Simulation summary

Formula & Symmetry & System & Functional & Remark & Result \\
\hline
half-Heusler HfCoSb & F-43m & gap: HSE06, wavelength: 365, period: 100, width: 30, height: 150 & an index that was given by hand & with an index that was given by hand & wire-grid polarizer transmittance at 365 nm 58 %; film n at 365 nm 4.02; film extinction coefficient at 365 nm 2.49 \\
Cu$_2$CdO$_4$ & I4$_1$/a, tetragonal & gap: G0W0, wavelength: 365, period: 100, width: 30, height: 150 & Meep, on r²SCAN+U with the gap of G0W0 from r²SCAN & - & wire-grid polarizer transmittance at 365 nm 63 % \\